Relaxed structures from a DFT study of Mg on Si's site next to Mg on Si's site in SiC (P63mc); 4H polytype, on the hexagonal site of Si and the quasi-cubic site of Si

They can include metastable forms, forms that only their symmetry keeps from distorting, and reference structures, such as a clean host or a free molecule. Many lattices were held, and may come from another functional. Learned potentials proposed many of the starting structures, and made any amorphous part.

A supercell with the defect (80 C, 2 Mg and 78 Si atoms, charge +1, net moment 5 μB), relaxed in HSE06:
160
Lattice="-6.1558 10.6622 0 7.6948 -2.6655 -10.0772 -12.3116 -5.3311 0" pbc="T T T"
Si -6.157 -5.317 -10.073
Si -0.033 -5.336 -10.076
Si 1.536 -2.643 -10.071
Si 4.624 -2.624 -10.059
Si -6.159 -0.015 -10.075
Si -4.646 2.635 -10.07
Si 4.618 2.662 -10.076
C -1.534 2.423 -8.272
C 0.226 5.455 -8.27
C -6.159 -5.325 -8.185
C -3.086 -5.326 -8.19
C -7.692 -2.665 -8.185
C -4.619 -2.67 -8.19
C -1.541 -2.665 -8.19
C 4.613 -2.655 -8.176
C 1.522 -2.64 -8.188
C -9.199 0.006 -8.19
C -6.15 -0.002 -8.187
C -3.086 -0.021 -8.193
C 0.006 -0.016 -8.191
C 3.078 0.004 -8.187
C -10.756 2.686 -8.192
C -7.696 2.667 -8.191
C -4.626 2.667 -8.184
C 1.546 2.666 -8.185
C -6.192 5.334 -8.191
C -3.253 5.435 -8.071
Si -4.62 -6.205 -7.556
Si -6.156 -3.552 -7.556
Si -3.082 -3.551 -7.561
Si -0.006 -3.554 -7.559
Si -7.678 -0.893 -7.552
Si -4.624 -0.901 -7.556
Si -1.541 -0.893 -7.558
Si 4.615 -0.876 -7.551
Si -9.228 1.78 -7.556
Si -6.163 1.774 -7.557
Si 3.086 1.776 -7.555
Si -7.715 4.442 -7.56
Mg -1.517 4.435 -7.586
Si 1.544 -0.88 -7.547
Si -3.111 1.753 -7.549
Si 0.032 1.754 -7.539
Si -4.673 4.441 -7.522
Si 1.59 4.433 -7.539
Si -3.1 7.156 -7.515
Si 0.009 7.152 -7.544
C -7.701 -6.217 -5.663
C -9.238 -3.555 -5.664
C -6.156 -3.553 -5.661
C -3.079 -3.552 -5.665
C -10.766 -0.887 -5.656
C -7.692 -0.89 -5.662
C -4.618 -0.891 -5.663
C -1.539 -0.887 -5.666
C 1.535 -0.884 -5.658
C -12.313 1.782 -5.658
C -9.235 1.777 -5.663
C -6.158 1.776 -5.667
C -3.082 1.779 -5.663
C 0.001 1.777 -5.657
C -10.776 4.445 -5.665
C -7.699 4.441 -5.669
C -6.152 7.106 -5.666
C -4.638 4.435 -5.634
C -3.081 7.131 -5.63
C -1.536 4.444 -5.479
Si -1.534 -2.667 -5.056
Si -3.079 0.003 -5.051
Si -9.231 5.33 -5.055
Si -6.162 -5.332 -5.05
Si -10.77 -2.665 -5.034
Si -7.699 -2.667 -5.046
Si -4.617 -2.665 -5.041
Si -12.3 0.008 -5.019
Si -9.226 0.003 -5.035
Si -6.154 0.004 -5.047
Si -0.002 0.001 -5.038
Si 3.076 0.003 -5.036
Si -13.85 2.675 -5.027
Si -10.77 2.669 -5.042
Si -7.692 2.666 -5.046
Si -4.623 2.663 -5.03
Si -1.54 2.658 -5.02
Si -6.165 5.331 -5.034
Si -3.094 5.341 -5.031
Si -4.621 8.005 -5.031
C -7.705 -2.673 -3.165
C -6.152 0.009 -3.166
C -3.078 0.012 -3.167
C -0.001 0.003 -3.151
C -10.773 2.664 -3.154
C -7.688 2.663 -3.16
C -12.325 5.322 -3.168
C -9.222 5.324 -3.171
C -7.68 7.991 -3.169
C -9.236 -5.333 -3.149
C -10.775 -2.666 -3.149
C -4.618 -2.667 -3.126
C -12.299 0.006 -3.129
C -9.229 0 -3.148
C -13.847 2.664 -3.144
C -4.616 2.663 -3.143
C -1.54 2.654 -3.13
C -6.156 5.331 -3.146
C -3.086 5.335 -3.133
C -4.613 7.996 -3.147
Si -3.049 -1.76 -2.564
Si -10.776 6.184 -2.561
Si -10.771 -4.441 -2.521
Si -7.697 -4.444 -2.527
Si -12.311 -1.777 -2.517
Si -9.237 -1.777 -2.522
Si -6.185 -1.762 -2.542
Si -13.85 0.887 -2.517
Si -10.763 0.891 -2.513
Si -7.691 0.889 -2.527
Si -4.616 0.889 -2.524
Si -1.537 0.886 -2.516
Si -9.228 3.543 -2.547
Si -15.385 3.553 -2.52
Si -12.31 3.55 -2.522
Si -6.154 3.554 -2.523
Si -3.077 3.555 -2.516
Si -7.691 6.218 -2.538
Si -4.618 6.222 -2.515
Si -6.142 8.89 -2.538
C -6.336 -1.674 -0.699
C -2.853 -1.648 -0.716
C -9.223 3.508 -0.657
C -10.772 5.975 -0.717
C -10.768 -4.438 -0.626
C -12.314 -1.775 -0.623
C -9.259 -1.777 -0.627
C -13.851 0.882 -0.621
C -10.771 0.884 -0.621
C -7.703 0.9 -0.631
C -4.614 0.893 -0.624
C -1.523 0.906 -0.618
C -12.318 3.53 -0.625
C -15.376 3.554 -0.625
C -6.151 3.556 -0.624
C -3.079 3.555 -0.619
C -13.851 6.218 -0.628
C -7.685 6.217 -0.632
C -4.613 6.221 -0.617
C -6.1 8.901 -0.649
Mg -10.748 7.983 -0.058
Si -12.301 -5.323 -0.003
Si -10.787 -2.666 -0.001
Si -12.314 -0.001 -0.002
Si -9.236 -0.003 -0.002
Si -16.902 2.661 -0.002
Si -10.775 2.654 -0.004
Si -7.679 2.662 -0.002
Si -4.615 2.671 0
Si -15.392 5.329 -0.003
Si -9.204 5.284 -0.041
Si -6.144 5.328 0
Si -7.626 7.996 -0.04

A supercell with the defect (80 C, 2 Mg and 78 Si atoms, charge +1, net moment 1 μB), relaxed in HSE06:
160
Lattice="-6.1558 10.6622 0 7.6948 -2.6655 -10.0772 -12.3116 -5.3311 0" pbc="T T T"
Si -6.156 -5.317 -10.072
Si -0.036 -5.336 -10.072
Si -7.693 -2.668 -10.075
Si 1.537 -2.642 -10.068
Si 4.627 -2.627 -10.058
Si -9.208 -0.001 -10.074
Si -6.16 -0.013 -10.075
Si 3.081 0.004 -10.076
Si -4.647 2.636 -10.069
Si -10.761 2.669 -10.076
Si 1.552 2.661 -10.076
Si 0.078 5.327 -10.067
C -1.531 2.407 -8.273
C -6.16 -5.327 -8.186
C -3.094 -5.323 -8.19
C -7.687 -2.665 -8.186
C -4.619 -2.669 -8.19
C -1.544 -2.663 -8.19
C 4.615 -2.664 -8.177
C 1.517 -2.634 -8.186
C -9.187 0 -8.188
C -6.144 -0.003 -8.187
C -3.084 -0.019 -8.194
C 0.007 -0.017 -8.194
C 3.081 0.003 -8.187
C -10.759 2.688 -8.189
C -7.697 2.667 -8.191
C -4.631 2.668 -8.183
C 1.553 2.666 -8.185
C -6.211 5.334 -8.189
C 0.178 5.407 -8.238
C -3.255 5.415 -8.002
Si -4.621 -6.211 -7.56
Si -6.155 -3.554 -7.556
Si -3.083 -3.552 -7.561
Si -0.011 -3.552 -7.56
Si -7.676 -0.891 -7.556
Si -4.623 -0.901 -7.557
Si -1.54 -0.891 -7.559
Si 4.618 -0.883 -7.555
Si -9.23 1.776 -7.562
Si -6.167 1.771 -7.558
Si -3.115 1.753 -7.552
Si 3.089 1.778 -7.557
Si -7.726 4.442 -7.56
Mg -1.501 4.423 -7.585
Si 1.58 4.457 -7.562
Si 0.021 7.112 -7.566
Si 1.545 -0.877 -7.548
Si 0.042 1.755 -7.545
Si -4.702 4.441 -7.527
Si -3.106 7.164 -7.525
C -7.7 -6.218 -5.664
C -9.235 -3.554 -5.664
C -6.155 -3.553 -5.66
C -3.08 -3.552 -5.664
C -10.762 -0.887 -5.662
C -7.69 -0.891 -5.662
C -4.617 -0.892 -5.662
C -1.539 -0.885 -5.667
C 1.536 -0.881 -5.659
C -12.311 1.782 -5.665
C -9.234 1.777 -5.665
C -6.159 1.775 -5.666
C -3.086 1.777 -5.665
C 0.003 1.778 -5.661
C -10.777 4.445 -5.666
C -7.704 4.44 -5.667
C -6.155 7.108 -5.666
C -4.645 4.435 -5.633
C -3.084 7.131 -5.634
C -1.548 4.45 -5.413
Si -1.536 -2.666 -5.053
Si -9.235 5.331 -5.053
Si -9.233 -5.327 -5.037
Si -6.161 -5.332 -5.05
Si -10.766 -2.66 -5.037
Si -7.696 -2.666 -5.045
Si -4.616 -2.666 -5.038
Si -12.274 0.023 -5.025
Si -9.224 0.002 -5.04
Si -6.155 0.001 -5.045
Si -3.08 -0.002 -5.049
Si 0 0 -5.038
Si -1.542 2.628 -5.02
Si -13.844 2.674 -5.032
Si -10.77 2.67 -5.047
Si -7.695 2.665 -5.047
Si -4.628 2.661 -5.029
Si -6.175 5.334 -5.033
Si -3.122 5.355 -5.025
Si -4.626 8.009 -5.032
C -10.774 -2.665 -3.152
C -7.702 -2.671 -3.16
C -6.151 0.006 -3.16
C -3.077 0.011 -3.165
C 0 0.004 -3.153
C -10.772 2.664 -3.156
C -7.687 2.662 -3.16
C -12.323 5.324 -3.166
C -9.223 5.325 -3.167
C -7.679 7.993 -3.168
C -9.235 -5.332 -3.15
C -4.614 -2.667 -3.121
C -12.303 0.004 -3.131
C -9.229 0 -3.15
C -13.847 2.664 -3.147
C -4.616 2.663 -3.144
C -1.539 2.661 -3.131
C -6.157 5.332 -3.147
C -3.087 5.336 -3.13
C -4.613 7.997 -3.15
Si -3.045 -1.762 -2.555
Si -10.775 6.186 -2.556
Si -10.77 -4.441 -2.521
Si -7.696 -4.443 -2.526
Si -12.307 -1.777 -2.517
Si -9.236 -1.776 -2.522
Si -6.18 -1.766 -2.531
Si -13.85 0.89 -2.517
Si -10.76 0.893 -2.516
Si -7.691 0.888 -2.527
Si -4.615 0.887 -2.522
Si -1.535 0.882 -2.515
Si -9.228 3.543 -2.547
Si -15.384 3.555 -2.521
Si -12.31 3.551 -2.524
Si -6.155 3.554 -2.522
Si -3.081 3.555 -2.515
Si -7.691 6.221 -2.531
Si -4.624 6.227 -2.512
Si -6.142 8.891 -2.531
C -6.322 -1.683 -0.678
C -9.223 3.507 -0.656
C -10.769 5.978 -0.707
C -6.104 8.9 -0.651
C -9 9.009 -0.706
C -10.768 -4.437 -0.627
C -12.314 -1.774 -0.625
C -9.26 -1.776 -0.627
C -13.85 0.883 -0.622
C -10.772 0.885 -0.623
C -7.703 0.898 -0.631
C -4.612 0.891 -0.623
C -1.521 0.908 -0.62
C -12.317 3.532 -0.627
C -15.375 3.555 -0.627
C -6.149 3.554 -0.625
C -3.078 3.556 -0.62
C -13.851 6.219 -0.628
C -7.68 6.217 -0.63
C -4.611 6.222 -0.617
Si -10.788 -2.666 0
Si -12.313 -0.001 -0.002
Si -9.236 -0.003 -0.002
Si -10.775 2.655 -0.005
Si -7.677 2.662 -0.003
Si -15.392 5.329 -0.002
Si -9.194 5.286 -0.039
Mg -10.73 7.981 -0.023
